Computed values

- AsPNb2O8 (Pc): LDA (remark: doubtful: it includes the strain energy of another functional's geometry) energy of mixing from AsNbO4 and PNbO4 in the Pna21 structure -4.340 meV/atom